DFT results

Calculations on the neutral Coᵢ defect in rhombohedral Co₄O₈Sr [R3̄m, #166] (26 atoms per supercell, pure elements as reference) with AM05 (remark: doubtful: it includes the strain energy of another functional's geometry) yield an energy of formation of 1.43 eV.

Calculations on the neutral Cu_Si defect in tetragonal CuGaSi₂Sr [I4̄m2, #119] (25 atoms per supercell, pure elements as reference) with r2SCAN-L (remark: doubtful: it includes the strain energy of another functional's geometry) yield an energy of formation of -0.19 eV.